An In atom (bonded to 6 O at 2.12 to 2.26 Å) in melt-quenched amorphous InGaZnO₄ (quench rate 3 K/ps) (pristine structure from quench run 1) was studied in r²SCAN (remark: such values missed their lab check, which had only other elements; a learned potential made the glass), where its quadrupole coupling C_Q of ¹¹⁵In equals -142 MHz and its field-gradient asymmetry η equals 0.81.